MACE-MPA-0+D3(BJ) (machine-learned potential) gives CdHgZn2S4 (Pm) an isotropic shear modulus μ (Hill approximation) of 20.40 GPa and a polycrystalline Young's modulus (Hill) of 55.43 GPa.
DFT (r2SCAN) gives Fe-site Pt in FeNi3 (I4/mmm) (1 in every 8 substituted) (remark: doubtful: it includes the strain energy of another functional's geometry) a substitution energy of 0.1 eV.
SCAN predicts that a (11-20)-oriented surface of AlHSnSr (P3m1) (8.9 Å slab) (remark: doubtful: it includes the strain energy of another functional's geometry) has a γ_surf of 0.8 J/m².
SCAN predicts that the (111) surface of LiGa3 (Pm-3m) (4.6 Å film) (remark: doubtful) has a near-Fermi-level density of states (DOS, window half-width ≈ 0.2 eV) of 0.351 states/eV per atom.